wurtzite AlN (space group P63mc), Y on Al's site next to interstitial N, charge 0, spin 1/2, about Cs symmetry, nucleus: Al with 4 N at 1.90 to 1.92 Å, 2.96 Å from the atom with the most spin / r2SCAN on HSE06 geometries (remark: the isotropic part lacks core polarization) / isotropic ²⁷Al HFCC: -2.23 MHz / axial part b of the aluminum-27 hyperfine interaction (A∥ = A<sub>iso</sub> + 2b): 0.44 MHz
alpha-Al<sub>2</sub>O<sub>3</sub> (space group R-3c), Y-Y pair (Y<sub>Al</sub>–Y<sub>Al</sub>), charge +2, spin 1, about C1 symmetry, nucleus: Al with 6 O at 1.83 to 1.98 Å, 1.87 Å from the atom with the most spin / DD-PBE0 on HSE06 geometries (remark: the isotropic part lacks core polarization) / isotropic ²⁷Al HFCC: -10.0 MHz / axial part b of the aluminum-27 hyperfine interaction (A∥ = A<sub>iso</sub> + 2b): 0.47 MHz